Simulation summary

| compound | case | functional | remark | non-dissociative adsorption energy (negative if bound) [eV] |
|---|---|---|---|---|
| clean W(110) | W(CO)6 adsorbed on a full inhibitor layer of (dimethylamino)trimethylsilane (bound by SiMe3(NMe2) → SiC5H14N* + ½ H2; 2.0 per nm²), 1.48 nm² cell | r2SCAN+rVV10 | not checked against measurements | -0.48 |